Simulation summary

α-cristobalite SiO2(101) with 4.9 single silanols per nm², surface O atom (bonded to Si, and to Hf of the adsorbate; 0.3 Å below the adsorbate-free surface's top heavy atom) beside the adsorbed product of the step O-H* + HfCl4 → O-HfCl3* + HCl, coverage 0.61 per nm²; r2SCAN on r2SCAN+rVV10 geometries (remark: the product may have lower forms); Bader charge of O (ground state): -1.42 e; Bader charge of O (with the core hole, counting its charge): -0.82 e